DFT results

## Al₃NiPtRu in P4mm, no. 99, Zn(Pt), on 1 of 4 sublattice sites
PET-OMat-S (machine-learned potential) results
substitution energy: 2.00 eV

## stannite Cu2HgSnTe4, B incorporated on the Cu sublattice, 1/8 substitution
PBEsol results
substitution energy: 2.62 eV

## InRh₄TiMg₂ in P4/mmm, no. 123, Si(In), on 1 of 4 sublattice sites
r2SCAN+D3(BJ) results
substitution energy: -0.91 eV

## Pb₄CaS₅ in I4/m, no. 87, Al(Pb), on 1 of 12 sublattice sites
LDA results
substitution energy: 0.00 eV

## Y₂C₃N₆ in C2/m, no. 12, Ru(Y), on 1 of 6 sublattice sites
r2SCAN results
substitution energy: 8.48 eV

## CuPt₃La₄ in Pmm2, no. 25, Pd(Pt) (site 3 of 3), on 1 of 12 sublattice sites
PET-MAD-S 1.6 (machine-learned potential) results
substitution energy: 0.89 eV

## monoclinic Ga₂Se₃, Sc(Ga) (site 2 of 2), on 1 of 20 sublattice sites
r2SCAN+D3(BJ) results
substitution energy: -2.03 eV

## SnInAg₆ in P6̄m2, no. 187, Bi(Sn), on 1 of 6 sublattice sites
PBEsol results
substitution energy: 0.51 eV

## C15 Cr₂Nb, Ta(Cr), on 1 of 16 sublattice sites
LDA results
remark: doubtful: it includes the strain energy of another functional's geometry
substitution energy: 0.38 eV

## MgO2 in Pa-3, Se substituting for O, 1 in 32
SevenNet-l3i5 (machine-learned potential) results
substitution energy: 2.65 eV

## GaIn₅N₆ in P2, no. 3, Al(In) (site 2 of 3), on 1 of 10 sublattice sites
r2SCAN results
substitution energy: -2.54 eV

## Ge₇S₂Te₅ in Cm, no. 8, Bi(Te) (site 3 of 5), on 1 of 15 sublattice sites
r2SCAN+rVV10 results
substitution energy: 1.09 eV

## Mg2Pd4In3 in P-3m1, Au substituting for Pd (14-fold site), 1 in 16
SCAN+rVV10 results
remark: doubtful: it includes the strain energy of another functional's geometry
substitution energy: 0.22 eV

## Hf3Ti2Se9Te in P3m1, Ta substituting for Hf (site 1 of 3), 1 in 9
r2SCAN results
remark: doubtful: it includes the strain energy of another functional's geometry
substitution energy: 2.23 eV

## Ga₂Fe₃ in R3̄m, no. 166, Hg(Ga), on 1 of 14 sublattice sites
PBEsol results
substitution energy: 1.59 eV

## Ru₂Ca₂O₇ in I4₁/amd, no. 141, Ta(Ru), on 1 of 8 sublattice sites
HSE06 results
remark: doubtful: the cells may differ in a second way, such as a distortion that only some of them made, so their differences needn't come from the stated change
substitution energy: -8.16 eV